1. α-cristobalite SiO2(101) with 4.9 single silanols per nm², O atom (in C2H6GaO3; bonded to H and O; accepting 2 H bonds from O, donating an H bond to O) of the adsorbed product of the step O-GaMe2* + O3 → O-GaMe(CH2-OOOH)* (earlier: GaMe3 binds at O-H and loses Me as CH4), coverage 0.61 per nm²: HSE06 ΔSCF on r²SCAN+rVV10 geometries (remark: its lab check passed, but had no case like this; the product may have lower forms) BE(O 1s) relative to E_vac of the surface prior to adsorption (single-line experimental calibration) 538.90 eV, O 1s binding energy shift relative to the substrate peak 0.94 eV
2. the gas-phase dissociative electron attachment e⁻ + MoCp2Cl → MoCpCl + Cp⁻: PBE0-D3(BJ)//ωB97X-D3(BJ) (remark: not checked against measurements) thermodynamic threshold energy at 0 K 1.76 eV
3. HfSiO4 in I41/amd, Cl on O's site, with the pure elements as reservoirs: r²SCAN with HSE06 band edges (remark: not converged with the cell's size; not checked against measurements) energy of defect formation with the Fermi level at the gap centre 5.10 eV, energetically most favorable charge state, Fermi level halfway between VBM and CBM 1 e
4. polar orthorhombic (Pca21) ZrO2 with Ce on 6.25% of the cation sites, (001) film, -3% epitaxial strain, one Zr30Ce2O64 SQS supercell: DFT-PBEsol (remark: not checked against measurements) a-axis lattice parameter 5.115 Å, lattice constant b 4.925 Å, lattice parameter c 5.211 Å
5. reaction Ni(CH2CHCH2)Cp(g) + SiH3CH3(g) → NiSi(s) + 9/5 CpH(g) + 13/5 H2(g): r²SCAN+rVV10//rev-vdW-DF2 (remark: this method missed its lab check, putting depositions too far uphill) electronic reaction energy ΔEr -0.14 eV, ΔrG at 200 °C, pi = 1 bar for every gas -1.67 eV, ΔrG at 300 °C, pi = 1 bar for every gas -1.93 eV, ΔrG at 400 °C, pi = 1 bar for every gas -2.20 eV
6. Si_Nb antisite 0.7 Å below the Si-terminated NbSi2(10-12) surface: BEEF-vdW on rescaled rev-vdW-DF2 geometries (remark: the same calculation in rev-vdW-DF2 missed its lab check on pure metals; metastable, as a structure with a displaced host atom lies lower) substitution energy E_sub (Si on the Nb site, elemental solid reference states) 2.51 eV, E_seg (vs. equivalent site 4.1 Å deep, negative when this site is preferred) -1.59 eV
7. polar orthorhombic (Pca21) ZrO2 with In on 12.5% of the cation sites and Nb on 12.5% of the cation sites, stress-free, one quasi-random Zr24In4Nb4O64 cell, single domain, axis 1 the long one and 3 along the polarization as counted from fluorite: DFT-HSE06 (remark: not checked against measurements) d33 -2.9 pm/V, d31 -16.3 pm/V, d32 -2.1 pm/V, d15 -9.1 pm/V, d24 6.8 pm/V, d33,f (clamped film, along c) -5.65 pm/V
8. rock salt GaN with Dy on 33.3% of the cation sites, stress-free, one quasi-random Ga32Dy16N48 cell: DFT (LDA) (remark: not checked against measurements) a-axis lattice parameter 4.514 Å
9. diffusion of the Ni self-interstitial along the Σ9 (221)[1-10] symmetric tilt grain boundary in CsCl-type NiAl: RPBE (remark: not checked against measurements; a path might leave an antisite behind; may depend on the cell's width) migration barrier along [11-4] 2.61 eV, lowest activation energy for migration along the boundary minus that in the bulk 1.29 eV, migration barrier in the easiest direction minus the bulk's, plus the segregation energy -2.34 eV
10. a 5-atom Ir cluster on Ir(111), lowest form found, unreacted with the surface: RPBE (remark: the same calculation in r2SCAN+rVV10 missed its lab check) average adatom–adatom binding energy per atom of the cluster, isolated-adatom reference (positive = attractive) 0.74 eV, formation energy per atom relative to the bulk metal 1.06 eV, average binding energy per atom of the supported cluster, free-atom reference (positive = bound) 5.47 eV, binding energy relative to separate adsorbed clusters of 3 and 2 atoms (positive if bound) 1.31 eV
11. electron-attachment-induced fragmentation of vapor-phase SF2Br into SF2⁻ and neutral Br: ωB97M-V//ωB97X-D3(BJ) (remark: not checked against measurements) thermodynamic threshold energy at 0 K -0.99 eV
12. amorphous SiOCN with 11% H (modelled as Si40O40N18C10H14), reaction Si-C + H2O → Si-OH + H-C of one molecule with one Si-C bond, at one 1.98 Å bond picked for a low transition state and for a low product, with the attacked Si bonded to 2 O, 1 N and 1 C, and the leaving C to 2 H and 2 Si at angles of 97°, 109° and 140° to the bond: PBE0-D3(BJ) on r²SCAN+rVV10 geometries (remark: the glass is a bond-switching model) computed supercell bandgap at the Γ point prior to insertion of the molecule 6.46 eV, computed Eg (supercell, Γ, pre-reaction complex) 6.51 eV, computed gamma-point energy gap of the simulation cell at the TS geometry 5.94 eV, computed supercell band gap at Γ in the product state 6.56 eV
13. O(2×2)/Ru(0001) surface with hcp-site O at 1/4 ML coverage, F atom (bonded to 3 Ru of the surface) of reacted SF4 (split into F3S (on Ru) and F (on Ru)), 0.99 nm⁻² coverage: PBEsol ΔSCF on r²SCAN+rVV10 geometries (remark: its lab check passed, but had no case like this; other products may be lower) F 1s core-level binding energy (CLBE, Fermi-level reference, aligned to one measured peak) 683.17 eV
14. clean C54-TiSi2(001), C atom (bonded to 3 H and Al) of intact adsorbed AlMe2Cl, 0.64 nm⁻² coverage: r²SCAN ΔSCF on r²SCAN+rVV10 geometries (remark: not checked against measurements; the thin slab distorts; the surface is metastable, as it has a lower form; at best metastable, as a reacted form is lower) C 1s CLS (reference: C bonded to 3 H and Al in AlMe2Cl gas, WF of the adsorbate-free surface added) -2.37 eV, initial-state part of the C 1s shift (relative to C bonded to 3 H and Al in gaseous AlMe2Cl, after adding the adsorbate-free surface's work function) -0.49 eV, final-state (screening) part of the C 1s shift (relative to C bonded to 3 H and Al in gaseous AlMe2Cl, after adding the adsorbate-free surface's work function) -1.88 eV
15. wurtzite-type Ga0.75Sc0.25N with lutetium substituted on 16.7% of the cation sites, fully relaxed Ga28Sc12Lu8N48 supercell, one special quasi-random structure: DFT-r2SCAN (remark: the same calculation in HSE06 missed its lab check) computed energy band gap (counting any defect levels) 2.72 eV
16. clean (100) surface of TiN, reaction MoO2Cl2 → MoO2Cl* + Cl* at a full inhibitor layer of ethanethiol (bound by EtSH → C2H5S* + ½ H2; 5.0 per nm²), 1.78 nm² surface unit cell: optB88-vdW//r²SCAN+rVV10 (remark: not checked against measurements; from a constrained structure, not a true saddle) TS energy relative to separated reactants -1.65 eV, inhibitor-induced shift in transition-state energy (inhibited minus uninhibited surface, each at its best site) 1.83 eV
17. reaction PhMe* + O* → cyclo[C(CH2)CHCHCHCHCH]* + OH* on Mo(110): harmonic transition-state theory on RPBE//rev-vdW-DF2 log10 of the forward rate coefficient in s⁻¹ per surface site at 200 °C, for unit coverages of the reactants -0.7, log10 of the forward rate coefficient in s⁻¹ per surface site at 300 °C, for unit coverages of the reactants 1.6, log10 of the forward rate coefficient in s⁻¹ per surface site at 400 °C, for unit coverages of the reactants 3.2, log10 of the reverse rate constant in s⁻¹ at 300 °C, per site at unit coverages 6.7
18. aqueous cleavage of the P-O bond of PO(OH)2-OSi(OH)3 (a cluster model of phosphosilicate glass) by HF with H3O⁺, 3 additional explicit water molecules, 1 M preassociated etchant, associative pathway: r²SCAN-D4/SMD//B3LYP-D4 (remark: this method missed its lab check; the change with temperature is unreliable) lg(k/s⁻¹) per bond from Eyring theory at 80 °C and c(preassociated etchant) = 1 mol/L -1.7
19. gaseous InH2Ph, name: dihydrido(phenyl)indium: ωB97M-V without VV10//ωB97X-D3(BJ) (remark: not checked against measurements) isotropic static electronic polarizability 16.3 Å³
20. wurtzite AlN with Mg on 12.5% of the cation sites and Sn on 12.5% of the cation sites, stress-free, one quasi-random Al36Mg6Sn6N48 cell, uniform polarization reversal through the layered hexagonal structure: r²SCAN+rVV10 cell volume per cation at the saddle point 21.08 Å³, transition-state c/a ratio 1.282, computed energy band gap (at the transition state) 2.19 eV
21. body-centered cubic tantalum, migration of the C interstitial, path: the lowest for long-range travel: RPBE (remark: the same calculation in PBEsol missed its lab check) migration volume (positive if pressure raises the barrier) 1.2 Å³, biaxial strain sensitivity of the activation energy for migration, (110) plane, tension positive, signed minimum over orientations -38 meV/%, rate of change of the diffusion barrier with equibiaxial tensile strain in the (110) plane, highest value over orientations 34 meV/%, smallest signed change in migration barrier per unit tensile strain over all orientations, uniaxial stress along [100] -36 meV/%, (∂Em/∂ε)_max over orientations, uniaxial stress along [100], tension positive 62 meV/%
22. anatase (titanium dioxide), complex formed by a H interstitial defect and a N-on-O substitution, charge +1, spin 1/2, about Cs symmetry, nucleus: Ti with 5 O at 1.87 to 1.99 Å and 1 N at 2.07 Å, 2.07 Å from the atom with the most spin, mean of 2 alike: DFT-HSE06 (remark: this charge is never the stable one) ⁴⁷Ti hyperfine matrix eigenvalue with the smallest absolute value 2.69 MHz, intermediate-magnitude principal value of the ⁴⁷Ti hyperfine tensor 3.08 MHz, ⁴⁷Ti hyperfine matrix eigenvalue with the largest absolute value 3.50 MHz, core spin-polarisation contribution to the ⁴⁷Ti Fermi contact term -1.44 MHz
23. aqueous cleavage of the Si-H bond of Si(OSiH3)3-H (a cluster model of silicon's native oxide) by water, +3 explicit H2O, pure H2O, associative: ωB97M-V/C-PCM//B3LYP-D4 (remark: this method missed its lab check) free energy of activation ΔG_act (25 °C, max. rise from reactants or any prior minimum) 117.7 kJ mol⁻¹, log10 k (Eyring, per bond, k in s⁻¹, 25 °C, pure water) -7.8
24. cubic RuAl (ruthenium aluminide) in #221, [1-11]-oriented step edge on the (110) face, unreconstructed, monatomic step, from vicinal (5 4 -1), terrace width 10.9 Å: LDA on rescaled PBEsol geometries (remark: the same calculation in r2SCAN+rVV10 missed its lab check) E_step per period along the step 829 meV, E_step per unit length 161.7 meV/Å